Computed values

The Zr(Al)–H(i) complex in AlN (charge -1, spin 1/2, about Cs symmetry, nucleus: Al with 4 N at 1.85 to 1.91 Å, 3.06 Å from the atom with the most spin) was studied in PBEsol on HSE06 geometries, where its quadrupole coupling eQVzz/h of ²⁷Al equals 1.31 MHz and its net spin on the atom (in its Voronoi cell) equals 0.019 electrons.
Within DD-PBE0 on HSE06 geometries, the Hf(Al)–Y(Al) complex in α-Al2O3 in R-3c (charge 0, spin 1/2, about C3 symmetry, nucleus: Al with 6 O at 1.82 to 1.99 Å, 2.9 Å from the atom with the most spin, mean of 3 alike) is found to have a quadrupole coupling eQVzz/h of ²⁷Al of 3.85 MHz and a net spin on the atom (in its Voronoi cell) of 0.002 electrons.